DFT results

1. the gas-phase ligand exchange MoH2Cp2 + AlH3 → MoH3Cp + AlH2Cp: r2SCAN-D4//ωB97X-D3(BJ) (remark: not checked against measurements) transition-state enthalpy at 298 K (relative to the separated reactants, singlet path, step 1 of 2) 61.7 kJ/mol
2. nitrogen substituting for oxygen together with added hydrogen near the amorphous HfO₂/amorphous InGaZn₄O₇ interface, 2.7 angstroms inside the InGaZn₄O₇ (amorphous) from interface 1: TASK (remark: one site in one model; a metastable level in HSE06; the glass itself may hold the carrier; the passivant doesn't stay bonded at the defect; the same calculation in HSE06 missed its lab check) transition level above valence band of amorphous InGaZn4O7 (+1/0) 0.09 eV
3. gas-phase dissociative ionization e⁻ + 2-C4F8 → CF3CFCF + CF3⁺ + 2 e⁻, parent molecule: (E)-octafluoro-2-butene: r2SCAN-D4//ωB97X-D3(BJ) thermochemical threshold energy at 0 K 13.20 eV
4. a-SiO₂ (4.1 F/nm²), etch step (*O)SiF3 + CF2(g) → SiF3-CF2-*O (CF2 inserting into the Si-O back bond; once the site has reacted with 1 HF), at a site with one Si that starts bonded to F at 1.56, F at 1.57, F at 1.57 and O at 1.61 Å, whose 1.61 Å bond breaks, 1.45 nm² cell: HSE06-D3(BJ)//r2SCAN+rVV10 with a ωB97M-V cluster correction (remark: not checked against measurements; one patch of a glass that a learned potential made; one site of one small amorphous model; the surface is metastable, as it has a lower form) adsorption energy before reaction (negative if bound) -0.18 eV, reaction energy (from the separated reactants to the product) -0.74 eV
5. amorphous phase of TiO₂, reaction Ti-O + NH3 → Ti-NH2 + H-O of one molecule with one Ti-O bond, local geometry of one site selected for a low transition state: Ti–O 1.78 Å, Ti–O–Ti 131°, 5 O nearest neighbours at the attacked Ti, 2 Ti at the leaving O: PBE0-D3(BJ) on r2SCAN+rVV10 geometries (remark: the same calculation in r2SCAN+rVV10 missed its lab check on reaction energies; a learned potential made the glass; other bonds change too; the search is unsure in glasses with a metal; the attacked bond doesn't fully break) reaction energy (from the free gas and the empty glass, negative if favourable) -0.26 eV
6. TiN(111) with a complete O monolayer at the would-be N positions and 1/3 ML of H bound to O, C atom (in CH3O3S, which has no bond to the surface; bonded to 3 H and S) of reacted MeSO3H (split into CH3O3S (with no bond to the surface) and H (on O)), surface coverage 1.08 nm⁻²: RPBE ΔSCF on r2SCAN+rVV10 geometries (remark: not checked against measurements; an idealized termination; other products may be lower; the hole is probably overscreened in this small cell; a charge-transfer final state, so the main line may lie higher) core-level C 1s binding-energy shift (relative to C bonded to 3 H and S in gaseous MeSO3H, after adding the adsorbate-free surface's work function) -2.31 eV
7. rhombohedral IGZO (R3m, No. 160), Ge incorporated on the In sublattice (Ge_In), ordered model, q = +1: DFT (PBEsol) (remark: its small supercell probably lowers the symmetry) on-site force constant of Ge (softest direction) 15.7 eV/Å², on-site force constant of Ge (intermediate direction) 21.5 eV/Å², on-site force constant of Ge (stiffest direction) 21.7 eV/Å²
8. zinc-blende SiGe, P incorporated on the Ge sublattice (P_Ge), ordered phase of the alloy, minimum-energy defect configuration at each q: hybrid DFT (HSE06) (remark: not checked against measurements) change in formation energy at a hydrostatic volume change of -1.5% (charge +1, Fermi level at the valence band top) -44 meV, change in formation energy at a hydrostatic volume change of +1.5% (charge +1, Fermi level at the valence band top) 42 meV, change in formation energy at -2% biaxial strain in the (001) plane (charge +1, Fermi level at the valence band top) 20 meV, change in formation energy at +2% biaxial strain in the (001) plane (charge +1, Fermi level at the valence band top) 242 meV, change in formation energy at -1% strain under uniaxial stress along [110] (charge +1, Fermi level at the valence band top) 53 meV, change in formation energy at +1% strain under uniaxial stress along [110] (charge +1, Fermi level at the valence band top) 59 meV
9. Si₃₂P₄O₇₄ supercell representing PSG with Si/P = 8, one HF molecule: transition-state theory on r2SCAN+rVV10 (remark: not checked against measurements; the glass is a bond-switching model; uncertain by an order of magnitude or more; a real film may be far more permeable; in some cells a lower path may be missing) log10 of the permeability in mol/(m s Pa) (dilute gas, 200 °C, median over 5 cells) -14.2, log10 of the permeability in mol/(m s Pa) (dilute gas, 400 °C, median over 5 cells) -14.3, log10 of the permeability in mol/(m s Pa) (dilute gas, 900 °C, median over 5 cells) -14.4
10. first transition state in the aqueous cleavage of the Zr-N bond of Zr(OH)3-NHZr(OH)3 (a cluster model of the oxidised surface of a nitride of Zr) by HF with H3O⁺, 3 further explicit waters, etchant at 1 mol/L, its parts already together, a path on which the metal first binds the new group; at this point: Zr-F forms: B3LYP-D4/C-PCM Zr-N distance (bond to the leaving group) 2.252 Å, magnitude of the imaginary frequency 116 cm-1, Zr-F distance (forming bond) 2.925 Å, angle between the forming bond and the bond to the leaving group 101 degrees
11. adsorbed RuO₄ on β-Si₃N₄(0001) with surface densities of 6.0 nm⁻² OH and 6.0 nm⁻² NH, molecular adsorption, coverage 0.67 nm⁻²: RPA+rSE@PBEsol//r2SCAN+rVV10 (remark: not checked against measurements; the surface is metastable, as it has a lower form) adsorption energy (negative if bound) -0.46 eV
12. gas-phase reaction WOBr3 → WOBr2 + Br: a collision-limit estimate on r2SCAN-D4//PBE0-D3(BJ) with Lindemann falloff (remark: not checked against measurements; a ground state's spin is unsure) log10 of an upper bound on the rate constant in s⁻¹ (300 °C, in 100 Pa of N2) -13.1
13. amorphous SiBCN with 8% H (modelled as Si28B24N54C8H10), reaction B-N + HF → B-F + H-N of one molecule with one B-N bond, at one 1.43 Å bond picked as typical, with the attacked B bonded to 3 N, and the leaving N to 3 B at angles of 111° and 123° to the bond: rev-vdW-DF2 on r2SCAN+rVV10 geometries (remark: the same calculation in r2SCAN+rVV10 missed its lab check on reaction energies; the glass is a bond-switching model; this glass's gap and easiest reactions may be those of defects; the attacked bond doesn't fully break) reaction energy (from the free gas and the empty glass, negative if favourable) -0.03 eV
14. hexagonal elemental ruthenium (P6₃/mmc, No. 194), O in an interstitial site at an edge ⟨a⟩ dislocation on the prismatic plane, b = 1/3⟨11-20⟩, line direction [0001], slip plane (1-100), one defect per 8.5 Å of dislocation line: DFT (PBEsol) distance from O to its nearest atom (at the core) 1.98 Å, Löwdin charge of O (at the core) -0.60 e, distance of its best site from the core's centre 1.6 Å, excess Voronoi volume of its best site in the clean core 10.6 %
15. silicon–chlorine bond cleavage in SiCl(OH)₂-Cl by HF under aqueous conditions, 3 additional explicit water molecules, 1 M etchant, associative mechanism: LC-ωPBE-D3(BJ)/SMD//B3LYP-D4 (remark: this method missed its lab check) Gibbs energy barrier at 25 °C (largest rise from the reactants or any minimum reached first) 46.9 kJ/mol, log10 of the Eyring rate per bond in s⁻¹ (25 °C, 1 mol/L of etchant) 4.6
16. C₂H₅_ad on the mixed Co–Si termination of CoSi(100) already covered by Si adatoms at an areal density of 15.4 nm⁻², supercell area of 1.17 nm²: optB88-vdW//rev-vdW-DF2 (remark: the same calculation in rev-vdW-DF2 missed its lab check on clean surfaces; the surface itself rearranges; the layer rearranges into a higher form than its reference, and a lower one may exist) formation energy (against CH4(g) and H2(g)) 0.26 eV, change in adsorption energy from the clean surface (positive if weaker) -0.49 eV
17. aluminium nitride, interstitial O (Oᵢ), net charge +1, 1 unpaired e⁻, 1E20 defects/cc, free-carrier scattering omitted: r2SCAN + T-matrix and Boltzmann transport (remark: this method missed its lab check on dopants that give free carriers; the defect's scattering is probably a little low; leaves out scattering by the defect's spin or reorientation) lattice thermal conductivity at 300 K (perpendicular to c) 190 W/(m K), lattice thermal conductivity at 300 K (along c) 175 W/(m K)
18. clean Co(0001), surface Co atom (bonded to 9 Co, and to Mo of the adsorbate; 0.2 Å below the adsorbate-free surface's top heavy atom) beside the adsorbed product of the step MoCl4* → MoCl3* + Cl* (earlier: MoCl5 dissociates at its bond to Cl), surface coverage 1.19 nm⁻²: r2SCAN ΔSCF on r2SCAN+rVV10 geometries (remark: its lab check passed, but had no case like this; its calibration, in a metal, may not carry over; the product may have lower forms; about the mean of a spin-split line) core-level Co 2p3/2 binding energy (from the Fermi level, calibrated to one measured line) 778.67 eV
19. gaseous IrOCl3, name: trichlorooxoiridium: ωB97M-V//ωB97X-D3(BJ) change in the cation's energy on relaxing from the neutral's geometry -0.25 eV
20. dissociative attachment of a free electron to WHF₅ (gas phase, products WF₅⁻ and H): r2SCAN-D4//ωB97X-D3(BJ) (remark: not checked against measurements) thermochemical threshold energy at 0 K 0.11 eV
21. Si(001) with an overlayer of SiO₂ (model 2), O atom (bonded to 2 Si at 1.63 to 1.66 Å with an angle of 141°; 2.9 Å from the defect's centre; 0.7 Å into the Si from the interface) at interstitial H (charge 0; spin moment 1 μB; 0.1 Å into the Si from the interface) in a stack: hybrid DFT (HSE06) (remark: one small model of the interface) intrinsic-atomic-orbital (IAO) charge of O (ground state) -0.89 e
22. gaseous Ir(NH2)2, name: diamidoiridium: ωB97X-D3(BJ) zero-point energy 1.436 eV, lowest harmonic wavenumber 63 cm-1, highest harmonic wavenumber 3618 cm-1
23. amorphous Al₂O₃ film surface with an areal OH density of 7.2/nm², reaction OH* + phenol → OPh* + H2O, surface cell area 1.11 nm²: optB88-vdW//r2SCAN+rVV10 (remark: not checked against measurements; one patch of a glass that a learned potential made; other bonds change too; the slab has a lower form) reaction energy (from the separated reactants to the separated products) -0.64 eV, desorption energy of the gaseous product 0.16 eV
24. indium gallium oxide (amorphous, 3 In per 1 Ga), O atom (neighbours Ga at 2.00 Å (which has 5 O), In at 2.09 Å (5 O), In at 2.14 Å (6 O), In at 2.18 Å (5 O)), sample 1, generated by quenching, no defect introduced: HSE06 ΔSCF on r2SCAN geometries (remark: not checked against measurements; a learned potential made the glass) core-level O 1s binding-energy shift (relative to its element's mean in the defect-free film) 0.31 eV
25. gas-phase dissociation W(CO)4(SMe2) → W(CO)3(SMe2) + CO: PBE0-D3(BJ)//ωB97X-D3(BJ) (remark: not checked against measurements) bond dissociation energy at 0 K 2.11 eV
26. bare W(110), Zr atom (in C8H23N4Zr; bonded to H and 4 N, and to 2 W of the surface) of reacted Zr(NMe2)4 (split into C8H23N4Zr (on W) and H (on W)), coverage 0.88 per nm²: r2SCAN ΔSCF on r2SCAN+rVV10 geometries (remark: its lab check passed, but had no case like this; its calibration, in a metal, may not carry over; other products may be lower; less sure for a transition metal in a compound) core-level Zr 3d5/2 binding energy (from the Fermi level, calibrated to one measured line) 180.06 eV
27. N(CH₃)₂* + O* → CH₃NCH₂* + OH* step on the (111) surface of Cu: optB88-vdW//rev-vdW-DF2 (remark: the same calculation in rev-vdW-DF2 missed its lab check) activation barrier from the separately adsorbed reactants 0.80 eV
28. CH₃CHCHC(CH₃)O* → CH₃CCHC(CH₃)O* + H* on Mo(110): harmonic transition-state theory on RPBE//rev-vdW-DF2 log10 of the forward rate constant in s⁻¹ (200 °C) 10.8, log10 of the forward rate constant in s⁻¹ (300 °C) 11.3, log10 of the forward rate constant in s⁻¹ (400 °C) 11.6, log10 of the backward rate constant in s⁻¹ (300 °C, per site at unit coverages) 3.9, log10 of the reaction probability per collision from the gas (300 °C) 0.0
29. indium monophosphide, Ta incorporated on the In sublattice (Ta_In), q = +2, without phonon-carrier scattering: r2SCAN + T-matrix and Boltzmann transport (remark: this method missed its lab check on dopants that give free carriers; the defect's scattering is probably a little low) threshold defect concentration (lowering the lattice thermal conductivity at 300 K by 10%) 3.6e+18 cm⁻³, threshold defect concentration (lowering the lattice thermal conductivity at 300 K by 50%) 4.8e+19 cm⁻³
30. H + Ba system (two neutral atoms in free space), positive sign corresponds to δ+ on Ba, lowest electronic state obtained: scalar-relativistic r2SCAN dipole moment (1.2 Å apart) 0.69 D, dipole moment (1.3 Å apart) 0.79 D, dipole moment (1.4 Å apart) 1.00 D, dipole moment (1.5 Å apart) 1.25 D, dipole moment (1.6 Å apart) 1.52 D, dipole moment (1.8 Å apart) 2.10 D
31. gaseous GaBr3(thf), name: tribromo(tetrahydrofuran)gallium: ωB97M-V//ωB97X-D3(BJ) Br 4p share of the orbital emptied by vertical ionization 100 %, root-mean-square radius of the orbital emptied by vertical ionization 2.4 Å
32. product complex of the gas-phase reaction CH3C(O)OH + Si(OH)3(Si(OH)3) → SiH(OH)3 + Si(OH)3(OC(O)(CH3)), singlet; second reactant: a molecular model of an oxygen vacancy, which is an Si-Si bond; surface modeled: silica: ωB97X-D3(BJ) H-O distance (bond that the reaction breaks) 5.73 Å, H-O Mayer bond order (bond that the reaction breaks) 0.00, Si-Si distance (bond that the reaction breaks) 4.48 Å, Si-Si Mayer bond order (bond that the reaction breaks) 0.00, H-Si distance (bond that the reaction forms) 1.48 Å, H-Si Mayer bond order (bond that the reaction forms) 0.96